CoPt2Ni in Pmmm, -1.5% biaxial strain parallel to (001) by EAM (force field) => energy relative to the unstrained structure 4.947 meV atom⁻¹, mean in-plane normal stress in the tension-positive convention -4.144 GPa